Calculated properties

[HSE06 hybrid DFT] β-Ga₂O₃, N-Zn pair (N_O–Zn_Ga), lowest formation energy configuration for each q (remark: not checked against measurements): ΔE^f (q = 0, hydrostatic, ΔV/V_0 = -1.5%) = 101 meV, ΔE^f (q = 0, hydrostatic, ΔV/V_0 = +1.5%) = -100 meV, change in defect formation energy at -2% biaxial strain in the (001) plane for charge state 0 = 444 meV, change in defect formation energy at +2% biaxial strain in the (001) plane for charge state 0 = -438 meV, change in defect formation energy at -1% strain under uniaxial stress along [100], charge state 0 = 115 meV, change in defect formation energy at +1% strain under uniaxial stress along [100], charge state 0 = -112 meV
[HSE06 hybrid DFT] monoclinic HfO₂, Sr-Ta pair (Sr_Hf–Ta_Hf), lowest formation energy configuration for each q (remark: not checked against measurements): change in defect formation energy at -1.5% volumetric strain under hydrostatic deformation, charge state -1, Fermi level at the VBM = 188 meV, change in defect formation energy at +1.5% volumetric strain under hydrostatic deformation, charge state -1, Fermi level at the VBM = -190 meV, formation enthalpy change of the defect in charge state -1 with -2% equibiaxial strain in the (001) plane, Fermi energy at the valence-band edge = 429 meV, formation enthalpy change of the defect in charge state -1 with +2% equibiaxial strain in the (001) plane, Fermi energy at the valence-band edge = -432 meV, strain-induced shift in formation energy for charge state q = -1 with E_F at the valence band maximum, uniaxial stress along [100], ε = -1% = 101 meV, strain-induced shift in formation energy for charge state q = -1 with E_F at the valence band maximum, uniaxial stress along [100], ε = +1% = -108 meV
[HSE06 hybrid DFT] cubic GaAs, As-Se pair (As_Ga–Se_As), lowest formation energy configuration for each q: change in defect formation energy at -1.5% volumetric strain under hydrostatic deformation, charge state +1, Fermi level at the VBM = 77 meV, change in defect formation energy at +1.5% volumetric strain under hydrostatic deformation, charge state +1, Fermi level at the VBM = -76 meV, formation energy relative to the unstrained crystal at -2% biaxial strain in the (001) plane, most stable orientation, defect charge +1, Fermi energy at the valence band edge = 173 meV, formation energy relative to the unstrained crystal at +2% biaxial strain in the (001) plane, most stable orientation, defect charge +1, Fermi energy at the valence band edge = 0 meV, change in defect formation energy at -1% strain under uniaxial stress along [110] for charge state +1, most favorable orientation, Fermi level at the VBM = 39 meV, change in defect formation energy at +1% strain under uniaxial stress along [110] for charge state +1, most favorable orientation, Fermi level at the VBM = -48 meV
[HSE06 hybrid DFT] wurtzite ZnO in P63mc, Ir on Zn's site, in its lowest form at each charge (remark: not checked against measurements): change in defect formation energy at -1.5% volumetric strain under hydrostatic deformation, charge state +1, Fermi level at the VBM = 124 meV, change in defect formation energy at +1.5% volumetric strain under hydrostatic deformation, charge state +1, Fermi level at the VBM = -125 meV, formation enthalpy change of the defect in charge state +1 with -2% equibiaxial strain in the (001) plane, Fermi energy at the valence-band edge = 342 meV, formation enthalpy change of the defect in charge state +1 with +2% equibiaxial strain in the (001) plane, Fermi energy at the valence-band edge = -336 meV, change in defect formation energy at -1% strain under uniaxial stress along [100] for charge state +1, most favorable orientation, Fermi level at the VBM = 50 meV, change in defect formation energy at +1% strain under uniaxial stress along [100] for charge state +1, most favorable orientation, Fermi level at the VBM = -59 meV
[HSE06 hybrid DFT] 3C-GaP, Mg-vacancy pair (Mg_Ga–V_P), lowest formation energy configuration for each q (remark: not checked against measurements): change in defect formation energy at -1.5% volumetric strain under hydrostatic deformation, charge state -2, Fermi level at the VBM = -130 meV, change in defect formation energy at +1.5% volumetric strain under hydrostatic deformation, charge state -2, Fermi level at the VBM = 108 meV, formation energy relative to the unstrained crystal at -2% biaxial strain in the (001) plane, most stable orientation, defect charge -2, Fermi energy at the valence band edge = -709 meV, formation energy relative to the unstrained crystal at +2% biaxial strain in the (001) plane, most stable orientation, defect charge -2, Fermi energy at the valence band edge = -277 meV, change in defect formation energy at -1% strain under uniaxial stress along [110] for charge state -2, most favorable orientation, Fermi level at the VBM = -273 meV, change in defect formation energy at +1% strain under uniaxial stress along [110] for charge state -2, most favorable orientation, Fermi level at the VBM = -100 meV
[HSE06 hybrid DFT] BN in F4̄3m, No. 216, C-S pair (C_N–S_N), lowest formation energy configuration for each q (remark: not checked against measurements): ΔE^f (q = 0, hydrostatic, ΔV/V_0 = -1.5%) = 413 meV, ΔE^f (q = 0, hydrostatic, ΔV/V_0 = +1.5%) = -404 meV, ΔE_f at -2% biaxial strain in the (001) plane, lowest-energy defect orientation, q = 0 = 865 meV, ΔE_f at +2% biaxial strain in the (001) plane, lowest-energy defect orientation, q = 0 = -831 meV, strain-induced shift in formation energy for the lowest-energy defect orientation, uniaxial stress along [110], -1% strain, q = 0 = 210 meV, strain-induced shift in formation energy for the lowest-energy defect orientation, uniaxial stress along [110], +1% strain, q = 0 = -216 meV